B1 carborundum was studied in r²SCAN, where its density of states within about 0.2 eV of the Fermi level equals 0.111 states/eV per atom and its energy relative to the R3m structure equals 823.9 meV/atom.
Within PBEsol, trigonal VTiZrN3 in P3m1 ((0001) plane strained biaxially by +2.4%, remaining dimensions unchanged) is found to have a density of states within about 0.2 eV of the Fermi level of 0.553 states/eV per atom, an energy relative to the unstrained cell of 21.52 meV/atom and a mean in-plane stress, positive in tension of 14.04 GPa.
tetragonal AlY4P5 in I4/m was studied in PBEsol, where its density of states within about 0.2 eV of the Fermi level equals 0.120 states/eV per atom.
trigonal PbSiP2 in P3m1 (under biaxial strain of -4.5% in the (0001) plane) was studied in rev-vdW-DF2, where its density of states within about 0.2 eV of the Fermi level equals 0.301 states/eV per atom, its mean Fermi velocity equals 3.479 10⁵ m/s, its energy relative to the unstrained cell equals 43.33 meV/atom and its mean in-plane stress, positive in tension equals -5.644 GPa.
Within HSE06, tetragonal In2Cu2NiPdZr2 in P-4m2 is found to have a density of states within about 0.2 eV of the Fermi level of 0.282 states/eV per atom.
orthorhombic Sn2CuTe3 in Immm (+3.6% uniaxial deformation along [100]) was studied in PBEsol, where its density of states within about 0.2 eV of the Fermi level equals 0.400 states/eV per atom, its energy relative to the unstrained cell equals 5.821 meV/atom and its uniaxial stress, positive in tension equals 1.926 GPa.
monoclinic Zn2MgCa3N2Sb2 in Pm (lattice fixed to that of Ca3MgZn2N2As2) was studied in PBEsol, where its density of states within about 0.2 eV of the Fermi level equals 0.129 states/eV per atom.
Within r²SCAN, tetragonal InZn2Y2 in P4/mbm (lattice fixed to that of Y2Au2In) is found to have a density of states within about 0.2 eV of the Fermi level of 0.656 states/eV per atom.